Simulation summary

According to DFT (PBEsol), a (100)-oriented InAlSb2 surface [P-4m2] (11.2-Å-thick slab) has an ionization potential of 4.64 eV. According to DFT (PBEsol), a (001)-oriented CoSn4 surface [I41/acd] (5.8-Å-thick slab) has a surface energy of 0.59 J/m².